DFT results

| Crystal | Space group | Case | Functional | Result |
|---|---|---|---|---|
| RbNbCl6 | R-3, No. 148 | - | DFT (r2SCAN) | bulk modulus 13 GPa |
| MgCdZn4Te6 | P3m1, No. 156 | neutral vacancy on the tellurium sublattice (V(Te)) (site 1 of 6), 48-atom simulation cell | hybrid DFT (HSE06) | calculated widest gap near the Fermi level 1.495 eV; calculated gap between filled and empty levels 1.495 eV |
| Sn2AsTe | R-3m | I substituting for Te, 1 in 7 | rMS-RPBEl | density of states within about 0.4 eV of the Fermi level 0.454 states/eV per atom |
| (11-20)-oriented Hg4ZnSe2Te3 surface | R3m, No. 160 | 8.9 Å thick layer | DFT-LDA | ionization energy 5.28 eV |
| Yb6O6Se2S | P-31m, No. 162 | - | DFT (PBEsol) | Poisson's ratio (Hill average) 0.265; longitudinal speed of sound in a polycrystal 4.987 km/s; transverse speed of sound in a polycrystal 2.822 km/s; elastic Debye temperature 374.0 K |
| Y2Pt4NiAl3 | P-4m2, No. 115 | neutral vacancy on the aluminum sublattice (V(Al)) (8-fold site), 30-atom simulation cell | DFT (r2SCAN) | density of states within about 0.4 eV of the Fermi level 0.526 states/eV per atom |
| RhNbO4 | P2/c | (001) surface, 12.8 Å film | DFT (r2SCAN) | electron affinity 5.52 eV |
| (100)-oriented orthorhombic perovskite BiInO3 surface | Pna21, No. 33 | 11.9 Å thick layer | r²SCAN+rVV10 | electron affinity 3.39 eV |